Calculated properties

Crystal & Space group & experimental value & Method & Remark & Result \\
\hline
STO (SrTiO$_{3}$) & Amm2 & SrTiO3 (perovskite, Pm-3m): band gap = 3.26 eV & hybrid DFT (HSE06) & - & theoretical band-gap energy 3.28 eV \\
NiFeCe$_{2}$N & P4/mmm & - & MACE-MPA-0 (machine-learned potential) & - & bulk modulus 83 GPa \\
Cr$_{2}$Nb$_{3}$ & I4/mmm & - & optB88-vdW & doubtful: it includes the strain energy of another functional's geometry & ΔE$_{f}$ 0.06 eV per atom \\
PtCuAl3 & I4mm & - & PET-OMat-S (machine-learned potential) & - & elastic constant C$_{11}$ 130.6 GPa; elastic constant C$_{12}$ 132.2 GPa; elastic constant C$_{13}$ 97.98 GPa; elastic constant C$_{33}$ 240.9 GPa; elastic constant C$_{44}$ 57.83 GPa \\